Computed values

At the HISS level, oxygen vacancy (V_O) close to the interface between amorphous ZrO2 and amorphous Al2O3 (0.1 Å into the amorphous Al2O3 from interface 1, total charge 0, reaction: the O vacancy + H2 → 2 H on its cations) (remark: one path at one site in one model; the start was held apart, and is no minimum; the H2 is bound to the site; a doubtful saddle; no saddle lies above both ends; not checked against measurements) shows an E_a (forward) of 0.00 eV.
According to r2SCAN+rVV10, the 8-cation-layer free-standing (100) slab of α-PbO2-structured SnO2 (Pbcn) (indexed on a 4.7 × 5.7 × 5.2 Å cell, bare) (remark: not checked against measurements) has a longitudinal surface stress along the 5.23 Å edge of the surface cell (negative if compressive) of -2.93 N/m, a tension-positive surface stress at right angles to the cell's 5.23 Å side of -1.49 N/m and a magnitude of the shear component of the surface stress along the 5.23 Å axis of 0.00 N/m.
At the rev-vdW-DF2 level, beta-nickel hydride (remark: not checked against measurements) shows a harmonic ΔG of formation from Ni(s) + H2(g) at 200 °C and 1 bar H2 of 0.090 eV per atom, a harmonic ΔG of formation from Ni(s) + H2(g) at 300 °C and 1 bar H2 of 0.119 eV per atom and a harmonic ΔG of formation from Ni(s) + H2(g) at 400 °C and 1 bar H2 of 0.148 eV per atom.
According to r²SCAN, an O atom (neighbours Ga at 1.84 Å (which has 4 O), Ga at 1.89 Å (4 O), Ga at 2.01 Å (6 O)) in a-Ga2O3 (defect-free, quenched sample 3) (remark: not checked against measurements; a learned potential made the glass) has an initial-state O 1s core-level shift (CLS) from the mean O binding energy in the defect-free film of -0.54 eV.
At the DD-RSH-CAM level, a zinc atom occupying a tin lattice site (Zn_{Sn}) in tetragonal tin monoxide (remark: this method missed its lab check) shows an only thermodynamically stable charge state of 0.00 e.
According to HSE, the niobium–nitrogen complex (Nb_{Mo}–N_{S}) in molybdenite (molybdenum disulphide) (space group P6_3/mmc) (2H polytype, at the measured lattice, charge 0, Cs symmetry, local vibrational mode: the highest of 4) has an ω_harm of 625 cm⁻¹.
According to r2SCAN+rVV10, the reaction HCl(g) → Cl(surface) + 1/2 H2(g) on Cl-adsorbed Ni(111) (θ = 14.4 Cl/nm², initially adsorbate-free surface) (0.62 nm² cell) (remark: this method missed its lab check; a rebuilt layer, which a real surface needn't reach; its electronic state is in doubt) has a mean ΔE_rxn from zero up to this coverage of -0.76 eV.
At the r2SCAN+rVV10 level, tetragonal (P42/nmc) Hf0.5Zr0.5O2 with Ce on 6.25% of the cation sites (stress-free, one quasi-random Hf15Zr15Ce2O64 cell) shows an ECN of Ce of 7.6, an average bond length of Ce of 2.292 Å, an ECN of Hf of 6.6, an average bond length of Hf of 2.141 Å, an ECN of Zr of 6.7 and an average bond length of Zr of 2.159 Å.
At the scalar-relativistic Hartree-Fock level, a free pair of neutral magnesium and bromine atoms (lowest electronic state found, relative to the separate atoms) (remark: not checked against measurements) shows an interaction energy at a separation of 2 Å of -1.416 eV and an interaction energy at a separation of 2.2 Å of -2.310 eV.
According to r²SCAN, phosphorus on Al sites in the RuAl(110) / Ti-terminated TiN(111) coincidence interface (substituting for Al 1.5 Å from the interface plane, one solute atom per 1.64 nm², matched at 13:21 surface cells, rotated by 11.3°, TiN strained by 1.7% and -1.2%) (remark: not checked against measurements; an idealized interface, with no sites tried inside the TiN) has an energy of the segregated solute minus that of the solute on a substitutional site in bulk RuAl of -0.71 eV.
At the r2SCAN ΔSCF level, the aluminum–aluminum complex (Al_{Zn}–Al_{Ga}) in monoclinic IGZO (space group P2/m) (Ga and Zn ordered in rows, charge +1, atom: O with 2 Al at 1.80 to 1.83 Å and 1 Zn at 2.03 Å, 1.8 Å from the defect) (remark: such values missed their lab check) shows an O 1s binding energy shift with respect to the corresponding site in the pristine bulk of 0.64 eV, an O 1s core-level binding energy shift relative to the average over O sites in the perfect crystal of 0.72 eV, an O 1s BE shift due to initial-state effects, relative to the same lattice site in the pristine bulk of 0.18 eV and a ΔE_B(O 1s) due to final-state effects (vs. the same site in the pristine host) of 0.46 eV.
At the CCSD(T)//ωB97X-D3(BJ) level, the gas-phase electron–SeOBr collision process yielding the SeBr⁺ fragment ion, a neutral O atom and 2 free electrons (remark: not checked against measurements) shows a thermochemical onset at 0 K of 12.94 eV.
At the rev-vdW-DF2//PBE0-D3(BJ) level, the gas-phase reaction CH2CHCHCH2 → CH2CHCCH2 + H shows a heat of reaction, ΔH, at 298 K of 405.6 kJ mol⁻¹.
According to GGA-PBEsol, GB diffusion of As in the Σ5 (310)[001] symmetric tilt GB of fcc Cu (remark: the same calculation in r2SCAN missed its lab check) has a ΔE_sub of As relative to the most stable As state there of 0.00 eV, an energy difference between the substitutional As–vacancy pair on Cu sites and the most stable state of As there of 0.56 eV and an As interstitial(cy) energy relative to the As ground-state configuration there of 0.34 eV.
At the PBEsol ΔSCF on r2SCAN geometries level, an Al atom (bonded to 4 O at 1.74 to 1.77 Å; 4.4 Å into the amorphous Al2O3 from the electrode's outer plane) in a stack of Ru(0001)/amorphous Al2O3/Ru(0001) stack (remark: atoms' shifts narrowly missed their lab check; one small model of the interface; the stack has a lower, rebuilt form; the shift's zero is unsure by a few tenths of an eV; the frozen core made Al's shifts 12% off in test molecules) shows a core-level shift (CLS) of Al 2p from its mean binding energy in amorphous Al2O3 between 3 and 5.5 Å from the metal of 0.33 eV, an initial-state component of the Al 2p BE shift (vs. mean BE 3–5.5 Å from the metal in a-Al2O3) of 0.19 eV and an Al 2p binding-energy shift due to final-state effects (reference: average line in amorphous Al2O3, 3 to 5.5 Å from the metal) of 0.14 eV.
According to rev-vdW-DF2//r2SCAN+rVV10, the reaction O-H* + MoO2Cl2 → O-MoO2Cl* + HCl at a full inhibitor layer of trimethoxy(propyl)silane (bound by Si(nPr)(OMe)3 + H* → SiC5H13O2* + CH4O; 2.3 per nm²), less one molecule per cell, on hydroxylated monoclinic ZrO2(-111) with 4.5 bridging OH nm⁻² (1.33 nm² cell) (remark: not checked against measurements) has a reaction energy with the products still adsorbed, referenced to the separated reactants of -2.04 eV and a reaction energy including product desorption, relative to the separated reactants of -1.59 eV.